| crystal | symmetry | case | theory | remark | result |
|---|---|---|---|---|---|
| m-HfO2 | - | Co_i diffusion, path: the lowest for long-range travel along one line, charge +2 | PBEsol | a change of spin could lower the barrier; a rival form or path lies close; not checked against measurements | pressure derivative of the migration barrier, dE_m/dP 5.2 Å3 |
| beta-Ga2O3 | - | Mg_i diffusion, path: the lowest for long-range travel along one line, charge +2 | HSE06 | a rival form or path lies close; not checked against measurements | pressure derivative of the migration barrier, dE_m/dP -2.5 Å3; rate of change of the diffusion barrier with equibiaxial tensile strain in the (001) plane -1 meV/%; slope of the hopping barrier versus tensile strain for uniaxial loading along [100] -4 meV/% |
| 4H-SiC | - | N_i diffusion, path: the lowest for long-range travel within one plane, charge 0 | r2SCAN | a rival form or path lies close; not checked against measurements | pressure derivative of the migration barrier, dE_m/dP -0.9 Å3 |
| diamond cubic Si | Fd-3m | La migration by the interstitial mechanism, path: the lowest for long-range travel, charge +3 | PBEsol | a change of spin could lower the barrier; the same calculation in r2SCAN missed its lab check | pressure derivative of the migration barrier, dE_m/dP -0.7 Å3; strain derivative of the migration barrier for biaxial strain in the (001) plane (tensile positive), minimum over orientations -46 meV/%; biaxial strain sensitivity of the activation energy for migration, (001) plane, tension positive, signed maximum over orientations 31 meV/%; minimum strain derivative of the migration barrier over orientations, uniaxial stress along [110] (tensile strain positive) -83 meV/%; largest (most positive) strain coefficient of the migration energy among orientations, under uniaxial tension along [110] 49 meV/% |
| bixbyite In2O3 | Ia-3 | F migration by the vacancy mechanism, path: the lowest for long-range travel, on O's site, paired with a vacancy of O, charge +3 | HSE06 | the pair may not be bound; a rival form or path lies close; not checked against measurements | pressure derivative of the migration barrier, dE_m/dP 3.5 Å3; strain derivative of the migration barrier for biaxial strain in the (001) plane (tensile positive), minimum over orientations -70 meV/%; biaxial strain sensitivity of the activation energy for migration, (001) plane, tension positive, signed maximum over orientations -11 meV/%; minimum strain derivative of the migration barrier over orientations, uniaxial stress along [110] (tensile strain positive) -52 meV/%; largest (most positive) strain coefficient of the migration energy among orientations, under uniaxial tension along [110] 31 meV/% |
| HfZrO4 | Pc | Cr migration by the interstitial mechanism, an ordered alloy, path: the lowest for long-range travel along one line, charge +3 | PBEsol | a rival form or path lies close; not checked against measurements | pressure derivative of the migration barrier, dE_m/dP -2.6 Å3 |
| cubic Y2O3 | Ia-3 | C migration by the vacancy mechanism, path: the lowest for long-range travel, on O's site, paired with a vacancy of O, charge 0 | r2SCAN | a rival form or path lies close; not checked against measurements | pressure derivative of the migration barrier, dE_m/dP 9.4 Å3; strain derivative of the migration barrier for biaxial strain in the (001) plane (tensile positive), minimum over orientations -204 meV/%; biaxial strain sensitivity of the activation energy for migration, (001) plane, tension positive, signed maximum over orientations 13 meV/%; minimum strain derivative of the migration barrier over orientations, uniaxial stress along [110] (tensile strain positive) -95 meV/%; largest (most positive) strain coefficient of the migration energy among orientations, under uniaxial tension along [110] 16 meV/% |
| monoclinic ZrO2 | P21/c | Ti migration by the interstitial mechanism, path: the lowest for long-range travel along one line, charge +4 | PBEsol | a rival form or path lies close; not checked against measurements | pressure derivative of the migration barrier, dE_m/dP 4.6 Å3; rate of change of the diffusion barrier with equibiaxial tensile strain in the (001) plane -18 meV/%; slope of the hopping barrier versus tensile strain for uniaxial loading along [100] 31 meV/% |
| A-La2O3 | - | Ar_i diffusion, path: the lowest for long-range travel within one plane, charge 0 | PBEsol | a rival form or path lies close; not checked against measurements | pressure derivative of the migration barrier, dE_m/dP 26.3 Å3; rate of change of the diffusion barrier with equibiaxial tensile strain in the (001) plane 305 meV/%; minimum strain derivative of the migration barrier over orientations, uniaxial stress along [100] (tensile strain positive) -4 meV/%; largest (most positive) strain coefficient of the migration energy among orientations, under uniaxial tension along [100] 157 meV/% |
| C | Fd-3m, No. 227 | N_i diffusion, path: the lowest for long-range travel, charge 0 | r2SCAN | this method missed its lab check | pressure derivative of the migration barrier, dE_m/dP 0.1 Å3; strain derivative of the migration barrier for biaxial strain in the (001) plane (tensile positive), minimum over orientations -105 meV/%; biaxial strain sensitivity of the activation energy for migration, (001) plane, tension positive, signed maximum over orientations 160 meV/%; minimum strain derivative of the migration barrier over orientations, uniaxial stress along [110] (tensile strain positive) -189 meV/%; largest (most positive) strain coefficient of the migration energy among orientations, under uniaxial tension along [110] 185 meV/% |
| W | Im-3m | B migration by the interstitial mechanism, path: the lowest for long-range travel | PBEsol | this method missed its lab check | pressure derivative of the migration barrier, dE_m/dP 0.8 Å3; strain derivative of the migration barrier for biaxial strain in the (110) plane (tensile positive), minimum over orientations -82 meV/%; biaxial strain sensitivity of the activation energy for migration, (110) plane, tension positive, signed maximum over orientations 105 meV/%; minimum strain derivative of the migration barrier over orientations, uniaxial stress along [100] (tensile strain positive) -95 meV/%; largest (most positive) strain coefficient of the migration energy among orientations, under uniaxial tension along [100] 167 meV/% |
| Ge | - | Ru_i diffusion, path: the lowest for long-range travel, charge 0 | r2SCAN | this method missed its lab check | pressure derivative of the migration barrier, dE_m/dP 7.8 Å3; strain derivative of the migration barrier for biaxial strain in the (001) plane (tensile positive), minimum over orientations -70 meV/%; biaxial strain sensitivity of the activation energy for migration, (001) plane, tension positive, signed maximum over orientations -22 meV/%; minimum strain derivative of the migration barrier over orientations, uniaxial stress along [110] (tensile strain positive) -47 meV/%; largest (most positive) strain coefficient of the migration energy among orientations, under uniaxial tension along [110] -6 meV/% |